Computed values

[DFT-HSE06] rutile germanium dioxide (P42/mnm), vacancy-vacancy pair (V_O–V_O), in its lowest form at each charge (remark: the supercell may bias an open shell's anisotropy; not checked against measurements): ΔE^f (q = +1, EF = Ev, hydrostatic, ΔV/V0 = +1.5%) = -165 meV, change in defect formation energy at +2% biaxial strain in the (001) plane for charge state +1, with the Fermi level at the VBM = -570 meV, ΔEf (q = +1, EF = E_VBM) at +1% strain under uniaxial stress along [100] = -80 meV
[optB88-vdW//r²SCAN+rVV10] methylated amorphous SiO2 (a model of SiOCH), with 2.8 Si-CH3 and 1.4 OH per nm², reaction O-H* + MoCp2H2 → O-MoH(C5H5)2* + H2 (MoCp2H2 = bis(cyclopentadienyl)dihydridomolybdenum), 1.45 nm² cell (remark: r2SCAN+rVV10 missed its lab check on barriers; one patch of a glass that a learned potential made; the slab may have a lower form): reaction barrier from the adsorbed state = 1.75 eV, apparent activation energy relative to the separated reactants = 0.70 eV
[G₀W₀@r²SCAN + r²SCAN+rVV10 relaxation energies] h-BN (P63/mmc), P on N's site (remark: may be too deep; the host's gap may be too narrow; not converged with the cell's size; not checked against measurements): acceptor ionization energy (0/-1) = 5.43 eV
[rev-vdW-DF2] reaction Al(CH3CH(CH2)CH3)(dmap)* → Al(dmap)* + CH3CH(CH2)CH3* on Al/Ni-terminated NiAl(110), dmap: 1-dimethylamino-2-propoxide (remark: this method missed its lab check): activation energy from the adsorbed reactant = 1.08 eV
[r²SCAN+rVV10] the 180° domain wall on (10-10) in wurtzite Al0.583Ga0.417N, the zigzag inversion boundary IDB*, one random arrangement of 216 sites (remark: not checked against measurements): domain-wall energy = 301 mJ/m², average domain wall migration barrier per unit area for a one-step advance of a flat wall = 567 mJ/m²
[PBE0-D3(BJ)//ωB97X-D3(BJ)] dissociative electron capture by gaseous MoOF4 to give MoOF3⁻ and atomic fluorine (remark: not checked against measurements): thermochemical onset at 0 K = 2.02 eV
[HSE06 on r²SCAN geometries] underdense amorphous InGaZnO4 of density 5.53 g/cm³, O atom (bonded to 3 In and 1 Zn; 2.80 Å from the defect) at interstitial H (charge -1; as H on metal; nearest metals Zn at 1.6 Å, Zn at 1.7 Å, Zn at 2.9 Å, Zn at 3.1 Å and In at 3.3 Å) (remark: such values missed their lab check; a learned potential made the glass; usually not the lowest form at this charge): C_Q(¹⁷O) = 1.96 MHz
[DFT-r2SCAN] monoclinic (P21/c) HfO2 with Sc on 3.12% of the cation sites and Ta on 3.12% of the cation sites, stress-free, one quasi-random Hf30ScTaO64 cell: average clamped static dielectric constant = 17.9, minimum principal static dielectric constant (clamped, constant strain) = 14.7, intermediate principal static κ at fixed strain = 18.6, highest principal static relative permittivity at constant strain = 20.4
[r²SCAN-D4//ωB97X-D3(BJ)] gas-phase insertion pathway from NbCl5 + SiH2 to Nb(SiH2Cl)Cl4 (remark: the same calculation in ωB97M-V missed its lab check on transition metals' reaction enthalpies): enthalpy of reaction at 298 K = -230.7 kJ/mol
[r²SCAN+rVV10] Co_6 on single-layer WS2, lowest heaped or upright form: min. d(Co–Co), intracluster = 2.34 Å, nearest-neighbor distance to a surface S atom = 2.10 Å, net Bader charge of the cluster = 1.08 e, Hirshfeld-partitioned net spin moment on the supported cluster = 11.7 μ_B, cluster–substrate binding energy excluding the relaxation of the detached cluster (positive = bound) = 4.07 eV
[DFT-r2SCAN] amorphous In-Ga-Zn oxide (In:Ga:Zn = 3:1:1), 14 Zn atoms, defect-free, quenched sample 4 (remark: not checked against measurements; a learned potential made the glass): standard deviation of the initial-state Zn 1s core-level shift across atoms = 0.19 eV, min. Zn 1s ΔEB (initial state, vs. mean) = -0.32 eV, most positive initial-state Zn 1s chemical shift from the average binding energy of these zinc atoms = 0.46 eV
[B3LYP-D4/C-PCM] first transition state in the aqueous cleavage of the Si-N bond of Si(NHSiH3)F2-NHSiH3 (a cluster model of silicon nitride) by water, 3 further explicit waters, in pure water, associative path; at this point: Si-O forms: r(Si–N_leaving) = 1.700 Å, magnitude of the unstable-mode frequency = 83 cm^-1, d(Si–O) of the forming bond = 2.439 Å, angle between the incoming and leaving groups at the reaction center = 81 degrees
[B2GP-PLYP-D3(BJ)//ωB97X-D3(BJ)] gas-phase dissociation SiH2(OMe2) → SiH(OMe2) + H (remark: not checked against measurements): D_0 = 3.23 eV
[DFT-HSE06] self-trapped holes (a peroxide at charge +2) in amorphous In-Ga-Zn oxide (In:Ga:Zn = 4:2:3), mean over sites at the top of the valence band (remark: a learned potential made the glass; not checked against measurements, and a related check on crystals missed): trap depth Ec − Et (+2/0) = 1.44 eV, trap level Et − Ev (+2/0) = 0.75 eV
[HSE06 on r²SCAN geometries] amorphous In-Ga oxide (In:Ga = 3:1), In atom (neighbours O at 2.12, 2.15, 2.15, 2.27 and 2.38 Å; H at 1.80 Å; nearest metal In at 3.30 Å; 1.8 Å from the defect) at interstitial H (charge -1; as H on metal; nearest metals In at 1.8 Å, In at 1.9 Å, Ga at 2.8 Å, Ga at 3.2 Å and In at 3.5 Å) (remark: such values missed their lab check, which had only other elements; a learned potential made the glass; usually not the lowest form at this charge): QCC C_Q for In-115 = -194 MHz, ηQ = 0.87
[LAK + a wind-force scattering model] Mo3Al (Pm-3n), exchange of a host Mo atom with a neighboring Mo vacancy, 2.47 Å jump with fractional vector 0.5, 0, 0 (remark: the same calculation in r2SCAN missed its lab check; the calculated sign isn't robust; its sign is often wrong in transition metals): wind effective charge–resistivity product K for current along the hop direction (negative if the atom is pushed with the electrons) = -98 μΩ-cm